{"compound": "TiN", "space_group": "Fm-3m", "system": "in shear on (110) along [001], other stresses relaxed", "method": "r2SCAN", "remark": "not checked against measurements; approximate; only a few wavevectors were tested", "soft-phonon-limited theoretical strength (true stress) [GPa]": 52.8, "engineering shear strain at which the crystal first becomes unstable [%]": 28.9}
{"compound": "Cu", "space_group": "Fm-3m, cubic", "system": "constant hydrostatic P = 4 GPa, tension ∥ [111], other σij relaxed, σ and ε referenced to the state under P alone", "method": "r2SCAN", "remark": "not checked against measurements; approximate; only a few wavevectors were tested", "elastic-instability-limited theoretical strength (true stress) [GPa]": 21.3, "nominal tensile strain at the onset of instability [%]": 11.4}
{"compound": "WSi2", "space_group": "I4/mmm", "system": "C11b structure, under a constant hydrostatic tension of 2 GPa, in tension along [001], other stresses relaxed, stress and strain counted from the hydrostatic state", "method": "r2SCAN", "remark": "not checked against measurements; approximate; only a few wavevectors were tested", "soft-phonon-limited theoretical strength (true stress) [GPa]": 31.9, "nominal tensile strain at the onset of instability [%]": 9.4}